Simulation summary

Ag2CaSiTe4 in No. 121 by r²SCAN+SOC => calculated smallest direct gap 1.445 eV
La2Fe2AlSiC in No. 8 by DFT-PBEsol => formation energy per atom -0.48 eV atom⁻¹
SrAu5Zn in No. 119 by mBEEF (remark: doubtful) => mean density of states in a window of roughly ±0.2 eV centred on EF 0.369 states/eV per atom
KNbTe2 in No. 187 by DFT-PBEsol (remark: doubtful) => ε∞ (isotropic average) 13.38, mean phonon thermal conductivity κph at a temperature of 300 K 4.441 W/mK, κL (⊥ c, 300 K) 4.977 W/mK, lattice thermal conductivity in the c direction at room temperature 3.370 W/mK, average κL at room temperature (isotopically pure) 4.512 W/mK, orientationally averaged refractive index in the long-wavelength limit 3.658
MgBeGe2As4 in I-4 by DFT-r2SCAN => stiffness matrix element C13 49.65 GPa, stiffness matrix element C33 107.7 GPa, stiffness matrix element C44 51.06 GPa, ν_VRH 0.255, longitudinal wave velocity of the polycrystalline aggregate 5.192 km s⁻¹, shear sound speed (polycrystalline) 2.976 km s⁻¹
ordered Al0.25In0.75P0.5Sb0.5 in No. 8 by DFT-HSE06 => mean nearest-neighbour (NN) distance of aluminum for a coordination number of 4 2.510 Å, mean nearest-neighbour (NN) distance of indium for a coordination number of 4 2.699 Å
GeSiN2O in No. 8, (001) biaxial strain, ε = +1.5% by DFT-HSE06 => calculated energy band gap 5.21 eV
HfCoZn in Cmcm, +0.75% uniaxial strain along [100] by HSE12s+SOC => mean density of states in a window of roughly ±0.2 eV centred on EF 0.473 states/eV per atom
PtAlO4 in No. 65 by rSCAN => formation energy per atom -1.71 eV atom⁻¹
LaAuPd2 in No. 160, same cell size and shape as LaAuCu2 by DFT-r2SCAN => mean density of states in a window of roughly ±0.2 eV centred on EF 0.557 states/eV per atom, avg. Fermi velocity vF 3.844 10⁵ m/s
TiWZn4 in No. 216 by MACE-MPA-0 (machine-learned potential) (remark: without LO-TO splitting) => highest optical phonon frequency at Γ 330 1/cm
RuSn2 in No. 140, (100) biaxial strain, ε = -1.6% by PET-OMat-S (machine-learned potential) (remark: without LO-TO splitting) => highest optical phonon frequency at Γ 225 1/cm
Pb6SiO8 in F-43m by MACE-MPA-0+D3(BJ) (machine-learned potential) => polycrystalline shear modulus in the Voigt-Reuss-Hill approximation 18.99 GPa, modulus of elasticity (Hill average) 48.44 GPa, stiffness matrix element C11 54.03 GPa, stiffness matrix element C12 26.97 GPa, stiffness matrix element C44 23.83 GPa, highest Gamma-point phonon wavenumber of the calculated cell 810.9 1/cm
Ni6Zn2C in No. 225 by DFT-r2SCAN => atomic volume 10.5 Å3/atom
YBS3 in No. 12, (001) in-plane biaxial strain of +2.25%, no out-of-plane cell relaxation by DFT-PBEsol => lowest zone-centre optic mode frequency (negative when imaginary) 102.9 1/cm
InGaBP3 in No. 156 by DFT-HSE06 => atomic volume 19.0 Å3/atom
tellurium disulfide in No. 166, (0001) biaxial strain, ε = -2% by PET-OMAD-S+D3(BJ) (machine-learned potential) (remark: doubtful: it relaxed to a cell whose proportions differ from the given one's by over 8%) => strain energy per atom 5.017 meV/atom, mean biaxial stress (tension positive) -1.806 GPa
ordered Rb0.5Li0.5Cl in No. 129, +2.4% [001] uniaxial strain by DFT-PBEsol => atomic volume 25.8 Å3/atom
K2ThAu2Te4 in No. 12 by r²SCAN50 => calculated energy band gap 3.16 eV
SrHOBr in P63mc by DFT-PBEsol => lowest zone-centre optic mode frequency (negative when imaginary) 34.32 1/cm, ε∞ (isotropic average) 3.128, orientationally averaged refractive index in the long-wavelength limit 1.769, birefringence Δn (ne − no) -0.010
ordered LiBa0.5Ca0.5P in No. 164 by DFT-r2SCAN => mh* (harmonic average over directions) 0.277 m_e
Ga2AlPAs2 in No. 44 by MGGAC => calculated smallest direct gap 2.332 eV
Sr2MgAs2 in Cmc21 by DFT-r2SCAN => calculated energy band gap 1.60 eV
MgAl2Se4 in I-42m by DFT-PBEsol => calculated smallest direct gap 2.075 eV